crystal  space group  theory  remark  total magnetic moment per atom [μ_B/atom]
La3O4Cl  P4/mmm  r²SCAN  -  0.00
hexagonal ZnTe  P63mc  r2SCAN+rVV10  -  0.00
Ti2PtH2  I4/mmm  r²SCAN  the magnetic order is undecided  0.11
Ba2Pd4Sb2S  P-3m1  r²SCAN  -  0.00